DFT results

With HSE12s, we obtain for a (11-20)-oriented surface of Ti2AgAl3 (P3m1) (t_film = 8.7 Å) (remark: doubtful: it includes the strain energy of another functional's geometry) a surface energy of 1.45 J/m2.

Calculations on Pt7Cu5 (P4mm) with WC yield a density of states within about 0.4 eV of the Fermi level of 1.010 states/eV per atom.

Calculations on a (010)-oriented surface of Mg2Zn2S3Te (Cm) (t_film = 8.0 Å) with r²SCAN yield an electron affinity of 3.09 eV.

Calculations on BaCaPt (P4/nmm) with PBEsol yield a shear modulus (Hill average) of 13.17 GPa, a Young's modulus (Hill average) of 35.43 GPa, an elastic constant C11 of 55.66 GPa, an elastic constant C12 of 24.25 GPa, an elastic constant C13 of 32.99 GPa and an elastic constant C33 of 51.75 GPa.

Calculations on Ag4Zn3 (I4/mmm) with PET-MAD-S 1.6 (machine-learned potential) yield an elastic constant C11 of 91.72 GPa, an elastic constant C12 of 77.91 GPa, an elastic constant C13 of 89.03 GPa, an elastic constant C33 of 81.76 GPa and an elastic constant C44 of 56.16 GPa.

Calculations on Zr2PdSe6 (C2/m) with HSE06 yield a theoretical band gap of 0.00 eV.

With r²SCAN, we obtain for a (11-20)-oriented surface of Nb2Ru (P-3m1) (t_film = 4.5 Å) a work function of 4.32 eV.

With HSEsol, we obtain for the neutral potassium self-interstitial (K_i) in KLiHgF6 (P312) (27-atom supercell) (remark: doubtful: the average over energy may be far from the value at the Fermi level itself, and can even change the other way) a density of states within about 0.4 eV of the Fermi level of 0.449 states/eV per atom.

Calculations on HgZnS2 (Pmn2_1) with HSE06 yield a volume of 22.7 Å³/atom.

With PBEsol, we obtain for InGaAl2P4 (I-42m) a theoretical smallest direct gap of 1.645 eV.

With HSE06, we obtain for calcium at the magnesium position (Ca_Mg) in MgAs2 (I4_122) (1/8 substitution) (remark: doubtful: it includes the strain energy of another functional's geometry) a substitution energy of -0.67 eV.

With LDA, we obtain for silicon at the arsenic position (Si_As) (site 1 of 2) in Al3PAs2 (P6_3mc) (1/16 substitution) (remark: doubtful: it includes the strain energy of another functional's geometry) a substitution energy of 2.09 eV.

With r²SCAN, we obtain for AuCu4 (I4/m) a volume of 12.7 Å³/atom.

With r²SCAN, we obtain for a slab cut parallel to the (11-20) plane of CsPtF6 (around 8 Å in thickness, indices relative to the ordered structure's axes, outermost F exchanged for Cl) a work function of 7.36 eV.

Calculations on ErPd2In (Fm-3m) with TM yield a density of states within about 0.4 eV of the Fermi level of 1.451 states/eV per atom, a spin polarisation near the Fermi level of -64.67 % and a largest spin moment on one atom of 2.778 μB.

With r²SCAN, we obtain for a neutral yttrium-on-aluminum antisite (Y_Al) (5-fold site) in Y2PdAuAl4 (Amm2) (32-atom cell, chemical potentials of the pure elements) a defect formation energy of 1.66 eV.

With PBEsol, we obtain for Ti4NbCN4 (I4/mmm) a lowest optical phonon at the zone centre (negative if imaginary) of 146.8 cm⁻¹.

Calculations on lead at the molybdenum position (Pb_Mo) in Nb2MoRu (Fm-3m) (1/8 substitution) with PBEsol yield a density of states within about 0.4 eV of the Fermi level of 0.636 states/eV per atom.

Calculations on carbon at the nitrogen position (C_N) in V3Ga2N (P4_132) (doped with 12.5% carbon) with r²SCAN yield a density of states within about 0.4 eV of the Fermi level of 0.564 states/eV per atom.

Calculations on a (110)-oriented surface of Fe4Pt3Ni (P4/mmm) (t_film = 3.8 Å) with PBEsol+SOC yield a net moment of 1.75 μB/atom.

With RS-DDH, we obtain for gold at the germanium position (Au_Ge) in scheelite HfGeO4 (1/4 substitution) a theoretical widest gap near the Fermi level of 2.716 eV, a theoretical gap between filled and empty levels of 2.716 eV, a net spin moment of the cell of 1 μB and a largest spin moment on one atom of 0.380 μB.

Calculations on a neutral tantalum vacancy defect (Vac_Ta) (16-fold site) in Ta6Ru7 (R-3m) (supercell of 52 atoms, under tantalum-rich conditions) with r2SCAN+SOC (remark: doubtful: it includes the strain energy of another functional's geometry) yield a defect formation energy of 2.62 eV.

Calculations on Y2Cu2Ga (Cmmm) with PET-OMat-S (machine-learned potential) yield a volume of 20.0 Å³/atom.

With PET-OMat-S (machine-learned potential), we obtain for the (100) surface of Nb2Co2In (P4/mbm) (10.5 Å film) a surface energy of 1.94 J/m2.